Computed values

When Sn on B's site in cubic BAs (space group F-43m) (charge +1, no free-carrier scattering, 1e20 defects/cm³) is calculated with r2SCAN + T-matrix and Boltzmann transport (remark: this method missed its lab check on dopants that give free carriers), the mean defect scattering rate of 1.5 THz phonons is 0.88 ns⁻¹, the mean defect scattering rate of 2 THz phonons is 4.7 ns⁻¹, the mean defect scattering rate of 3 THz phonons is 280 ns⁻¹, the mean defect scattering rate of 4 THz phonons is 69 ns⁻¹, the mean defect scattering rate of 6 THz phonons is 64 ns⁻¹ and the mean defect scattering rate of 8 THz phonons is 44 ns⁻¹.
When the S + Xe system (two neutral atoms in free space) (lowest-lying state found, measured from the free-atom dissociation limit) is calculated with scalar-relativistic LDA (remark: not checked against measurements), the interaction energy at a separation of 0.25 Å is 8978.4 eV, the interaction energy at a separation of 0.3 Å is 5981.5 eV, the interaction energy at a separation of 0.35 Å is 4050.3 eV, the interaction energy at a separation of 0.4 Å is 2839.3 eV, the interaction energy at a separation of 0.45 Å is 2063.0 eV and the interaction energy at a separation of 0.5 Å is 1548.2 eV.
When an unsupported 5-cation-layer ZrO2 (111) slab cleaved from the monoclinic P21/c phase (peroxide-type oxygen adsorption on both sides, 4 O per side per 49 Å² cell) is calculated with r2SCAN+rVV10 (remark: not checked against measurements; the k-mesh can miss a band edge), the two-surface average ionization energy (IE) is 7.23 eV, the electron affinity referenced to the mean vacuum level of the two surfaces is 4.23 eV and the calculated E_gap (counting any surface states) is 3.00 eV.
When an In atom (neighbours O at 2.03, 2.11, 2.12, 2.28 and 2.32 Å; nearest metal Ga at 2.98 Å; 2.58 Å from the defect) at an O vacancy (charge +2; the missing O was bonded to 2 In and 2 Zn; nearest metals In at 2.0 Å, Zn at 2.5 Å, In at 2.6 Å, Zn at 3.1 Å and Zn at 3.3 Å) in a-InGaZnO4 (low density, 5.53 g/cc) is calculated with r2SCAN (remark: such values missed their lab check, which had only other elements; a learned potential made the glass; includes a lasting rearrangement of the glass), the ¹¹⁵In NQCC (C_Q) is 453 MHz and the asymmetry parameter η of the electric field gradient tensor is 0.07.
When a Si atom (bonded to 2 O at 1.62 to 1.63 Å, 1 N at 1.72 Å and 1 S at 2.12 Å; bonded to the added S; 5.2 Å into the amorphous Si4O5N2 from the interface) at an N dangling bond (backed by two Si) with S in place of the N (charge 0; 4.8 Å into the amorphous Si4O5N2 from the interface) in a stack of Si(001)–Si4O5N2 interface is calculated with HSE06 ΔSCF (remark: atoms' shifts narrowly missed their lab check; one small model of the interface; the frozen core made Si's shifts 12% too large in test molecules), the Si 2p core-level shift relative to the same atom in the defect-free structure is 0.05 eV.
When the reaction SiCl4(g) → SiCl3* + Cl* (dissociative adsorption; SiCl3 goes to the C atom and Cl to the Si atom) at two bonded surface atoms (bare Si and bare C) on otherwise H-terminated 4H-SiC(11-20) (1.07 nm² slab cell) is calculated with r2SCAN+rVV10, the zero-point energy correction to the activation energy from the adsorbed state is 0.01 eV, the ZPE contribution to the saddle-point energy relative to the separated reactants is 0.02 eV, the zero-point energy correction to the adsorption energy before reaction is 0.02 eV and the ΔZPE of reaction (separated reactants → product) is 0.06 eV.
We ran r2SCAN-D4/SMD//B3LYP-D4 on the oxidation of the In–As bond in the InAs cluster model InCl2(H2O)-AsH2 by Br2 in aqueous solution (microsolvated by 3 additional waters, 1 mol/L etchant, concerted oxidation) (remark: this method missed its lab check; rough, as its top isn't a saddle; the metal has fewer neighbors than in many solids, so may react far more easily than its film; the metal may hold too few waters; ωB97M-V's barriers on metals are below measured ones) and found that its Gibbs free energy of activation ΔG‡ at 25 °C for the greatest climb from the reactants or any previously reached minimum is 13.0 kJ/mol and its log10(k_Eyring/s⁻¹) per bond at 25 °C with 1 mol/L etchant is 10.5.
We ran HSE06 (partly with r2SCAN force constants) + T-matrix and Boltzmann transport on C on As's site in zinc-blende InAs (space group F-43m) (charge -1, no free-carrier scattering, 1e20 defects/cm³) (remark: the same calculation in r2SCAN missed its lab check on dopants that give free carriers; the defect's scattering is probably a little low) and found that its k_L (T = 300 K, boundary scattering length 20 nm) is 2.93 W m-1 K-1, its k_L (T = 300 K, boundary scattering length 100 nm) is 6.29 W m-1 K-1 and its k_L (T = 300 K, boundary scattering length 1000 nm) is 13.1 W m-1 K-1.
When a full inhibitor layer of butylamine (bound by BuNH2 → C4H11N*) on amorphous Si3N4 with 4.3 NH2 and 4.3 NH per nm² (1.16 nm² cell, 1.7 molecules per nm²) is calculated with HSE06-D3(BJ)//r2SCAN+rVV10 (remark: r2SCAN+rVV10 missed its lab check on layers' densities and losses; another form might fill its gaps; one patch of a glass that a learned potential made; sensitive to the site; the slab has a lower form), the total reaction energy of the layer divided by its number of molecules is -0.80 eV and the energy change on re-adsorption of the most loosely bound inhibitor molecule is -0.67 eV.
We ran harmonic transition-state theory on r2SCAN+rVV10//rev-vdW-DF2 on the surface reaction Nb(CH3)Cl_ads → NbCl_ads + CH3_ads on NbSi2(10-12), Si termination (remark: the same calculation in rev-vdW-DF2 missed its lab check on barriers) and found that its 200 °C forward rate constant, log10(k/s⁻¹) is 6.0, its 300 °C forward rate constant, log10(k/s⁻¹) is 7.3, its 400 °C forward rate constant, log10(k/s⁻¹) is 8.2 and its log10 of the site-normalized backward rate constant in s⁻¹ at unit coverages, 300 °C is 1.6.
When a free-standing (-111) film of 5 cation layers cut from monoclinic (P21/c) HfO2 (with 1 HCl taken up on each face per 44 Å² cell) is calculated with LDA on r2SCAN+rVV10 geometries (remark: not checked against measurements; sensitive to the arrangement of H), the size of the vacuum-level shift from one face to the other is 0.00 eV.
We ran HSE06-D3(BJ)//r2SCAN+rVV10 on the etch step (*O)2Si(OH)2 + H2O(g) → (*O)Si(OH)3 + *OH (H2O breaking the Si-O back bond; once the site has reacted with 1 H2O) on a-SiO2 surface with OH coverage of 4.1 nm⁻² (initial d(Si-O) = 1.61, 1.63, 1.63, 1.63 Å at the reacting Si, 1.63 Å bond broken, cell area 1.45 nm²) (remark: r2SCAN+rVV10 missed its lab check on barriers; one patch of a glass that a learned potential made; one site of one small amorphous model; the surface is metastable, as it has a lower form) and found that its reaction barrier measured from the adsorbed initial state is 1.71 eV, its relative TS energy (separated reactants = 0) is 0.99 eV and its back-reaction barrier is 1.16 eV.
We ran HSE06 on Si migration by the interstitial mechanism in α-Al2O3 (space group R-3c) (path: the lowest for long-range travel within one plane, charge 0) (remark: not checked against measurements) and found that its migration barrier is 2.15 eV, its migration volume (positive if pressure raises the barrier) is -4.3 Å3, its biaxial strain sensitivity of the activation energy for migration, (001) plane, tension positive is -201 meV/%, its lower limit over orientations of the slope of hopping barrier versus tensile strain, uniaxial loading along [100] is -159 meV/% and its largest (most positive) strain coefficient of the migration energy among orientations, under uniaxial tension along [100] is 30 meV/%.
We ran r2SCAN ΔSCF on an N atom (bonded to 5 Ta at 2.07 to 2.26 Å; in the electrode's outer plane) in a stack of metal-insulator-metal stack (amorphous Al2O3, TaN(001) electrodes) (remark: atoms' shifts narrowly missed their lab check; one small model of the interface; the stack has a lower, rebuilt form) and found that its E_B(N 1s) relative to E_F, calibrated to one measured peak is 398.02 eV and its N 1s CLS vs. mean BE inside the electrode is 0.03 eV.
When the reaction [CHO2]* + Ru(tmm)(CO)3 → [CHO2]Ru(tmm)(CO)2* + CO (Ru(tmm)(CO)3 = tricarbonyl(trimethylenemethane)ruthenium) at a full inhibitor layer of HCOOH (bound by HCOOH → CHO2* + ½ H2; 5.6 per nm²), less one molecule per cell, on bare TiN(100) (1.78 nm² cell, gas at 10 Pa) is calculated with transition-state theory on rev-vdW-DF2//r2SCAN+rVV10 (remark: not checked against measurements; with estimated vibrations), the Arrhenius activation energy of the reaction from the adsorbed state at 250 °C is 2.00 eV, the common logarithm of the forward reaction rate coefficient (per second, from the adsorbed state) at 250 °C is -6.2, the log10(k_−1/s⁻¹) for the reverse step at 250 °C is 9.6, the E_a for desorption of the gaseous product (Arrhenius, 250 °C) is 0.53 eV, the log10 k in s⁻¹ for the product desorption step at 250 °C is 10.7 and the lg of the reactive collision probability at the surface at 250 °C is -17.4.
When the adsorbate reaction HCl* + O* ⟶ OH* + Cl* on the (110) surface of molybdenum is calculated with RPBE//rev-vdW-DF2 (remark: no saddle, as the path falls straight to the products; the top lies below the separated reactants or products), the activation energy along the proposed path, from separately adsorbed reactants is -0.02 eV.
We ran r2SCAN ΔSCF on r2SCAN+rVV10 geometries on a surface Co atom (bonded to 7 Si, and to 2 C of the adsorbate; 0.2 Å below the adsorbate-free surface's top heavy atom) beside intact adsorbed hexafluoroacetylacetone (enol) on clean Si-Co-Si trilayer-terminated CoSi2(111) (adsorbed at a surface density of 0.91 × 10¹⁴ per cm²) (remark: its lab check passed, but had no case like this; its calibration, in a metal, may not carry over) and found that its E_B(Co 2p3/2) (E_F = 0, calibrated to one experimental line) is 778.70 eV.
When Cl⁺ fragment ion production via e⁻ + CuCl(PH3) → Cu(PH3) + Cl⁺ + 2e⁻ in the gas phase is calculated with PBE0-D3(BJ)//ωB97X-D3(BJ) (remark: not checked against measurements), the thermodynamic threshold energy at 0 K is 17.87 eV.
When the bond scission of adsorbed CH2CHCHCHO that gives CH2CHCHCO* and H* on ruthenium (0001) is calculated with harmonic transition-state theory on r2SCAN+rVV10//rev-vdW-DF2 (remark: the same calculation in rev-vdW-DF2 missed its lab check on barriers), the 200 °C forward rate constant, log10(k/s⁻¹) is 11.4, the 300 °C forward rate constant, log10(k/s⁻¹) is 11.7, the 400 °C forward rate constant, log10(k/s⁻¹) is 11.9 and the log10 of the site-normalized backward rate constant in s⁻¹ at unit coverages, 300 °C is 7.8.
When N2 adsorbed on the Co/Si-terminated CoSi(100) surface is calculated with r2SCAN+rVV10//rev-vdW-DF2 (remark: the same calculation in rev-vdW-DF2 missed its lab check on binding energies; the slab's lower magnetic state isn't used), the adsorption free energy in the harmonic approximation at 200 °C and 10 Pa is 0.01 eV, the adsorption free energy in the harmonic approximation at 300 °C and 10 Pa is 0.23 eV and the adsorption free energy in the harmonic approximation at 400 °C and 10 Pa is 0.45 eV.
We ran HSE06 on an oxygen divacancy in sinoite (Si2N2O) (ground-state configuration in each charge state) (remark: not checked against measurements) and found that its formation energy relative to the unstrained crystal at -1.5% hydrostatic volume strain, charge +2, Fermi energy at the valence band edge is -93 meV, its formation energy relative to the unstrained crystal at +1.5% hydrostatic volume strain, charge +2, Fermi energy at the valence band edge is 65 meV, its change in defect formation energy at -2% biaxial strain in the (001) plane for charge state +2, with the Fermi level at the VBM is -564 meV, its change in defect formation energy at +2% biaxial strain in the (001) plane for charge state +2, with the Fermi level at the VBM is 196 meV, its ΔE^f (q = +2, E_F = E_v, σ ∥ [100], ε = -1%) is -246 meV and its ΔE^f (q = +2, E_F = E_v, σ ∥ [100], ε = +1%) is 212 meV.
When an O3≡Si• dangling bond near the SiO2/Si0.75Ge0.25(001) interface, with the Si0.75Ge0.25 pseudomorphically strained to Si (3.6 Å into the amorphous SiO2 from interface 2, total charge 0, reaction: Si• + HCl → Si-Cl + H) is calculated with RPBE (remark: one path at one site in one model; the released atom ends up bonded, not free; an end point may not be fully relaxed; not checked against measurements), the relative energy of the final state (zero: separated neutral dangling bond and HCl gas molecule) is -0.95 eV and the reaction energy referenced to isolated reactants, with the products fully separated is -0.04 eV.
We ran PBEsol on HSE06 geometries on a Ge atom occupying a Ga lattice site adjacent to a Ga vacancy defect in β-Ga2O3 (space group C2/m, no. 12) (charge 0, spin 1, on the Ga site with 4 O at a mean 1.84 Å and the Ga site with 4 O at a mean 1.84 Å, about C2h symmetry, nucleus: O with 4 Ga at 1.88 to 2.10 Å, 2.74 Å from the atom with the most spin, mean of 4 alike) and found that its isotropic ¹⁷O hyperfine constant A_iso is -1.02 MHz, its ¹⁷O anisotropic HFCC A_aniso (A∥ = A_iso + 2A_aniso) is -3.83 MHz, its nuclear quadrupole coupling constant of ¹⁷O is -2.15 MHz and its atomic spin population (Voronoi partitioning) is 0.044 electrons.
When C hopping between interstitial positions in W (path: the lowest for long-range travel) is calculated with r2SCAN, the migration barrier is 1.63 eV.
When As-substituted 2H-MoS2 (P63/mmc, 2.08% of S replaced, N_As = 7.7×10²⁰ cm⁻³) (layered bulk, neutral dopants in a periodic supercell, undoped r2SCAN+rVV10 lattice parameters, without SOC) is calculated with r2SCAN on r2SCAN+rVV10 geometries (remark: not checked against measurements), the hole–dopant coupling strength (RMS matrix element × cell volume, Δk = 0.66 Å⁻¹, 0.62 eV from the VBM) is 47 eV Å³.
When LaAuAl3 (space group I4mm, no. 107) (crystal structure from r2SCAN) is calculated with PBEsol, the ballistic-limit conductance per cross-sectional area, current crossing the (001) plane is 0.316 ×10¹⁵ S/m², the ballistic-limit conductance per cross-sectional area, current crossing the (100) plane is 0.347 ×10¹⁵ S/m², the ballistic-limit conductance per cross-sectional area, current crossing the (110) plane is 0.323 ×10¹⁵ S/m², the ballistic-limit conductance per cross-sectional area, current crossing the (101) plane is 0.348 ×10¹⁵ S/m² and the ballistic-limit conductance per cross-sectional area, current crossing the (111) plane is 0.327 ×10¹⁵ S/m².
We ran PBEsol on the band of the rock of CH3 bonded to N (mixed with the rock of CH3 bonded to C; the lower in wavenumber of 2 such; 6 modes per cell) at the reacting site after the step Si-H* + Hf(NEtMe)4 → Si-Hf(NEtMe)3* + HNEtMe on Si(111), with one H on each top Si atom (1.2 nm² cell) (remark: the product may have lower forms) and found that its intensity-weighted centroid of the harmonic frequencies is 1067 1/cm.
When an excess Ga atom in non-crystalline Si2N2O (most stable site in each amorphous cell, cell-averaged) is calculated with DD-PBE0 on r2SCAN geometries (remark: not checked against measurements; a learned potential made the glass; the guest binds to a flaw of the glass in some cells; an electronic state is unsure), the ε(+/0) − E_v is 3.59 eV.
When N2H4 adsorbed on bare RuAl(110) (coverage 1.00 per nm², intact) is calculated with RPBE, the shortest bond length between an N atom of the adsorbate and an Ru atom of the surface is 2.27 Å.
We ran ωB97M-V//ωB97X-D3(BJ) on gaseous Ir(SiH3)(CO)4 (name: tetracarbonyl(silyl)iridium) and found that its C 2p weight in the excess-electron MO of the relaxed anion is 43 %, its O 2p weight in the excess-electron MO of the relaxed anion is 24 %, its Si 3p weight in the excess-electron MO of the relaxed anion is 10 %, its Ir 5d weight in the excess-electron MO of the relaxed anion is 9 %, its C 2s weight in the excess-electron MO of the relaxed anion is 6 % and its excess-electron MO fraction outside the free atoms' occupied AO shells (optimized anion) is 5 %.
When a Ga atom (bonded to 5 O; to 4 O without the defect; 1.94 Å from the defect) at an O vacancy (charge +2; the missing O was bonded to 1 In and 2 Ga; nearest metals In at 1.8 Å, Ga at 1.9 Å, Ga at 2.2 Å, Ga at 3.5 Å and Zn at 3.7 Å) in amorphous oxide with a metal composition of In:Ga:Zn = 1:2:1 is calculated with r2SCAN (remark: not checked against measurements; a learned potential made the glass; includes a lasting rearrangement of the glass; without the cell's charged background, about 0.2 eV higher per unit of positive charge; with the core hole its sign may differ), the ΔE_B(Ga 1s, initial state) with respect to the pristine-film Ga average is -0.08 eV and the defect-induced initial-state shift in the Ga 1s binding energy of the same atom is -0.19 eV.
When Ir2ZnB2 (space group I4/mmm) (r2SCAN structure) is calculated with LAK + Boltzmann transport with a constant relaxation time (remark: the same calculation in r2SCAN missed its lab check on Hall coefficients for a constant mean free path; so anisotropic that a polycrystal's value can lie far from the mean), the ordinary Hall coefficient R_0 at 295 K in a weak field parallel to a (negative for electron-like carriers) is 40.0 ×10⁻¹⁰ m³/C, the low-field ordinary R_H (295 K, H ∥ c) is -2.29 ×10⁻¹⁰ m³/C and the ordinary ⟨R_H⟩ (295 K, B → 0, orientation average) is 25.9 ×10⁻¹⁰ m³/C.